HISS predicts that STeV [P3m1] has a calculated band-gap energy of 0.00 eV.

DFT-HSE06 gives AlInO3 [R3c] a calculated band-gap energy of 4.12 eV.

BEEF-vdW predicts that AgHf2LiPd2 [Amm2] has a calculated band-gap energy of 0.00 eV.

MS2 gives GaGe2Sb [I-42d] a calculated band-gap energy of 0.00 eV.